- α-quartz SiO2 (P3221), As on Si's site next to interstitial H, net spin 0 μB at charge +2 and 1 μB at charge +1: DFT-r2SCAN (remark: it has rearranged away from the named sites; one charge is never the lowest (negative U); the pair isn't bound at some charges; one vibration describes it poorly; such values missed their lab check) Huang Rhys factor (charge +2, from the geometry of charge +1) 33, effective phonon energy (charge +2, along the +2/+1 configuration coordinate) 83 meV, Huang Rhys factor (charge +1, from the geometry of charge +2) 33, effective phonon energy (charge +1, along the +2/+1 configuration coordinate) 89 meV, emission width at 0 K (electron capture at charge +2) 0.53 eV
- beta-Si3N4, nitrogen-on-silicon antisite defect, spin magnetic moments of 0 and 1 μB in charge states -3 and -4, respectively, metastable in charge state -3: DD-r2SCAN (remark: a lower electronic state was found; one charge is never the lowest (negative U); the same atoms are lower as another defect; an unsure charge correction; one vibration describes it poorly; from an extrapolated curve; such values missed their lab check) Huang Rhys factor (charge -4, from the geometry of charge -3) 70
- baddeleyite-type HfO2, rhenium incorporated on the hafnium sublattice, μ_tot(q = -1) = 2 μB, μ_tot(q = -2) = 3 μB: HISS (remark: a lower electronic state was found; one charge is never the lowest (negative U); the spin is unsure; one vibration describes it poorly; from an extrapolated curve; such values missed their lab check) Huang Rhys factor (charge -2, from the geometry of charge -1) 170
- GaN, gallium self-interstitial, μ_tot(q = +2) = 1 μB, μ_tot(q = +1) = 0 μB: HISS (remark: one vibration describes it poorly; such values missed their lab check) Huang Rhys factor (charge +2, from the geometry of charge +1) 47, effective phonon energy (charge +2, along the +2/+1 configuration coordinate) 20 meV, Huang Rhys factor (charge +1, from the geometry of charge +2) 48, effective phonon energy (charge +1, along the +2/+1 configuration coordinate) 22 meV, emission width at 0 K (electron capture at charge +2) 0.29 eV, emission width at 0 K (hole capture at charge +1) 0.37 eV
- InGaZnO4 (P2/m), S on O's site, with its cations ordered, on the O site with 2 Ga + 2 Zn neighbours at a mean 2.03 Å, net spin 0 μB at charge +2 and 1 μB at charge +1, in a metastable form at charge +2: DFT-HSE06 (remark: one charge is never the lowest (negative U); a lower electronic state was found; one vibration describes it poorly; such values missed their lab check) Huang Rhys factor (charge +2, from the geometry of charge +1) 45, effective phonon energy (charge +2, along the +2/+1 configuration coordinate) 36 meV, effective phonon energy (charge +1, along the +2/+1 configuration coordinate) 21 meV